Simulation summary

1. orthorhombic NaBe2As2 (Pnma): r2SCAN+rVV10, for the best-conducting or the mean polarisation lowest plasmon energy (best-conducting or mean polarization) 2.56 eV
2. tetragonal Y2CdH2 (I4/mmm), wavelength: 633, thickness: 10: r2SCAN, for the best-conducting or the mean polarisation lowest plasmon energy (best-conducting or mean polarization) 1.41 eV
3. CaCuGa (Pnma): r2SCAN, for the best-conducting or the mean polarisation lowest plasmon energy (best-conducting or mean polarization) 12.65 eV
4. tetragonal AcTeSe (P4/nmm), wavelength: 1064, thickness: 10: r2SCAN, for the best-conducting or the mean polarisation lowest plasmon energy (best-conducting or mean polarization) 2.26 eV
5. hexagonal pentamolybdenum trisilicide: r2SCAN, for the best-conducting or the mean polarisation (remark: above a zero of ε1 at 1.60 eV that is too damped to count) lowest plasmon energy (best-conducting or mean polarization) 23.40 eV
6. hexagonal Mg3NiPt2Sn3 (P-62m): r2SCAN, for the best-conducting or the mean polarisation lowest plasmon energy (best-conducting or mean polarization) 14.75 eV
7. rhombohedral PdAuAl4 (R-3m): r2SCAN, for the best-conducting or the mean polarisation lowest plasmon energy (best-conducting or mean polarization) 2.56 eV
8. nickeline (nickel arsenide): r2SCAN, for the best-conducting or the mean polarisation (remark: above a zero of ε1 at 2.93 eV that is too damped to count) lowest plasmon energy (best-conducting or mean polarization) 20.76 eV
9. Mg2PdAg (Fm-3m), wavelength: 633, thickness: 10: PBEsol, for the best-conducting or the mean polarisation (remark: above a zero of ε1 at 7.45 eV that is too damped to count) lowest plasmon energy (best-conducting or mean polarization) 13.37 eV
10. trigonal SnSbTe (P-3m1), wavelength: 300, thickness: 10: PBEsol, for the best-conducting or the mean polarisation lowest plasmon energy (best-conducting or mean polarization) 15.00 eV
11. KNb3O7 (Pmmm), wavelength: 633, thickness: 200: PBEsol, for the best-conducting or the mean polarisation lowest plasmon energy (best-conducting or mean polarization) 2.27 eV
12. tetragonal Na4Bi2Te (I4/mmm): r2SCAN, for the best-conducting or the mean polarisation lowest plasmon energy (best-conducting or mean polarization) 2.84 eV